DFT results

Task: estimate the r2SCAN molecular dynamics result for one impact of a neutral 25 eV Cl atom on amorphous SiO2 slab bearing 1.4 free OH groups per square nanometer (incident along the normal, on a line that passes 0.34 Å from O 0.6 Å below the top and 1.46 Å from Si 1.2 Å below the top, slab at 0 K, at the moment of the greatest force on the projectile) (remark: the slab is thin for this impact; one trajectory, not a mean; a learned potential made the glass).
Answer: projectile depth below the topmost host atom (negative if above) -0.34 Å

Q: What does r2SCAN molecular dynamics give for one impact of a neutral 50 eV Ar atom on bare W(110) surface (incident along the normal, aimed at a point 0.1 Å from the middle of the widest gap between the top atoms, on a line that passes 1.57 Å from W at the top and 1.73 Å from W at the top, slab at 0 K, depths below the host's highest atom, negative above it) (remark: one trajectory, not a mean)?
A: The projectile depth after 141.6 fs is -4.49 Å.

Q: What does r2SCAN molecular dynamics give for one impact of a neutral 50 eV Kr atom on fluorinated (-111) surface of monoclinic HfO2 with 18.3 fluorine atoms per square nanometer (incident along the normal, on a line that passes 1.14 Å from F 1.0 Å above the top and 1.30 Å from Hf 0.5 Å below the top, slab at 0 K, depths below the host's highest atom, negative above it) (remark: one trajectory, not a mean)?
A: The projectile depth after 1.2 fs is -4.10 Å, the projectile depth after 7.3 fs is -3.45 Å, the projectile depth after 13.4 fs is -2.80 Å, the projectile depth after 19.6 fs is -2.15 Å, the projectile depth after 26.4 fs is -1.52 Å and the projectile depth after 34.1 fs is -0.89 Å.

Task: estimate the r2SCAN molecular dynamics result for one impact of a neutral 35 eV Ar atom on (100)-oriented Si0.5Ge0.5 (2×1 surface reconstruction, termination of 1 Cl/dimer atom) (incident along the normal, aimed at a point 0.1 Å from the highest atom, which is Cl, on a line that passes 0.10 Å from Cl 2.0 Å above the top and 0.75 Å from Ge at the top, slab at 0 K, depths below the host's highest atom, negative above it) (remark: one trajectory, not a mean).
Answer: projectile depth after 1 fs -5.71 Å, projectile depth after 6 fs -5.06 Å, projectile depth after 11 fs -4.41 Å, projectile depth after 16.2 fs -3.76 Å, projectile depth after 21.4 fs -3.27 Å and projectile depth after 25.9 fs -3.08 Å

Task: estimate the r2SCAN molecular dynamics result for one impact of a neutral 25 eV Ne atom on Br-terminated Si(100)-(2×1) (one Br per dimer atom) (incident along the normal, on a line that passes 0.93 Å from Br 2.1 Å above the top and 0.70 Å from Si at the top, slab at 0 K, depths below the host's highest atom, negative above it) (remark: one trajectory, not a mean).
Answer: projectile depth after 25.3 fs -2.58 Å, projectile depth after 30.5 fs -2.38 Å, projectile depth after 68.4 fs -1.02 Å, projectile depth after 113.5 fs -1.37 Å, projectile depth after 165.4 fs -3.59 Å and projectile depth after 208.8 fs -5.67 Å

Q: What does r2SCAN molecular dynamics give for one impact of a neutral 25 eV H atom on clean (100) surface of MgO (incident along the normal, on a line that passes 1.09 Å from O at the top and 1.11 Å from Mg at the top, slab at 0 K, depths below the host's highest atom, negative above it) (remark: the slab is thin for this impact; one trajectory, not a mean)?
A: The projectile depth after 34.1 fs is 13.37 Å.

Q: What does r2SCAN molecular dynamics give for one impact of a neutral 25 eV C atom on bare (0001) surface of β-Si3N4 in a reconstructed form (incident along the normal, on a line that passes 1.78 Å from N 0.8 Å below the top and 0.46 Å from Si 1.9 Å below the top, slab at 0 K, depths below the host's highest atom, negative above it) (remark: one trajectory, not a mean)?
A: The projectile depth after 20.5 fs is 0.68 Å, the projectile depth after 26.3 fs is 0.37 Å, the projectile depth after 74.5 fs is -1.11 Å, the projectile depth after 171.4 fs is -2.43 Å, the projectile depth after 292.5 fs is -0.96 Å and the projectile depth after 450.8 fs is -1.46 Å.

Task: estimate the r2SCAN molecular dynamics result for one impact of a neutral 50 eV Ar atom on half-monolayer O on Mo(110), (2×1) structure with O in threefold-coordinated hollow sites (incident at 75° from the normal, on a line that passes 1.77 Å from O 1.1 Å above the top and 0.94 Å from O 1.1 Å above the top, slab at 0 K, depths below the host's highest atom, negative above it) (remark: one trajectory, not a mean).
Answer: projectile depth after 0.8 fs -4.44 Å, projectile depth after 5 fs -4.27 Å, projectile depth after 9.2 fs -4.11 Å, projectile depth after 13.4 fs -3.94 Å, projectile depth after 17.6 fs -3.77 Å and projectile depth after 21.7 fs -3.60 Å

Q: What does r2SCAN molecular dynamics give for one impact of a neutral 5 eV F atom on bare amorphous InGaZnO4 (incident along the normal, aimed at a point 0.1 Å from the highest In atom, on a line that passes 1.69 Å from O at the top and 0.10 Å from In 1.2 Å below the top, slab at 0 K, depths below the host's highest atom, negative above it) (remark: one trajectory, not a mean; a learned potential made the glass)?
A: The projectile depth after 1.2 fs is -2.46 Å, the projectile depth after 9.8 fs is -1.83 Å, the projectile depth after 18.1 fs is -1.20 Å, the projectile depth after 26.3 fs is -0.59 Å, the projectile depth after 31.4 fs is -0.36 Å and the projectile depth after 42.1 fs is -0.70 Å.

Q: What does r2SCAN molecular dynamics give for one impact of a neutral 5 eV Cl atom on monolayer of WS2 (incident along the normal, aimed at a point 0.1 Å from the highest W atom, on a line that passes 1.77 Å from S at the top and 1.80 Å from S at the top, slab at 0 K, depths below the host's highest atom, negative above it) (remark: one trajectory, not a mean)?
A: The projectile depth after 1.3 fs is -3.28 Å, the projectile depth after 12.9 fs is -2.65 Å, the projectile depth after 24.7 fs is -2.02 Å, the projectile depth after 41.2 fs is -1.33 Å, the projectile depth after 44.2 fs is -1.25 Å and the projectile depth after 75.7 fs is -1.45 Å.